With r2SCAN, we obtain for the (210) facet of cubic BiRhS [P2_13] a surface energy per unit area of 0.98 J/m2.